First-principles data

- orthorhombic ordered Ta<sub>0.25</sub>Nb<sub>0.75</sub>As<sub>0.5</sub>P<sub>0.5</sub> (Pmm2): PET-MAD-S 1.6 (machine-learned potential) formation energy -0.9 eV/atom
- tetragonal Ru<sub>5</sub>Nb<sub>2</sub>Ta<sub>2</sub>Ti (P4/mmm): r²SCAN formation energy -0.4 eV/atom
- tetragonal Pb<sub>2</sub>Mo (I4/mmm): MACE-MPA-0 (machine-learned potential) formation energy 0.6 eV/atom
- Li2CuMn3O8 (R-3m): r²SCAN (remark: doubtful: it includes the strain energy of another functional's geometry) formation energy -1.9 eV/atom